Calculated properties

We ran r2SCAN+rVV10 on rock salt ZnO with Se on 8.33% of the anion sites (stress-free, Zn48O44Se4 cell) (remark: this method missed its lab check) and found that its energy relative to the wurtzite phase is 242.8 meV per formula unit.